Computed values

orthorhombic O5Te2Zn (Pbcn) | r2SCAN meta-GGA | hole effective mass (harmonic mean over directions): 0.648 m_e | Hill-averaged shear modulus GH: 32.06 GPa | isotropic Young's modulus in the Voigt–Reuss–Hill (VRH) scheme: 83.57 GPa | Voigt-Reuss-Hill Poisson ratio ν_VRH: 0.303 | speed of sound (longitudinal, polycrystalline): 4.473 km/s
cubic rubidium silver indium fluoride Rb2AgInF6 (Fm-3m) | GGA-PBEsol | electron effective mass: 0.45 m_e
WMoTe4, sheet, -1.5% uniaxial strain in its plane, at right angles to a shortest lattice vector | Stillinger-Weber (force field) | ΔE vs. the undeformed cell: 2.162 meV per atom | in-plane uniaxial stress (+ tensile, − compressive): -1.253 N/m
tetragonal PTO | SCAN | calculated minimum vertical band gap: 3.164 eV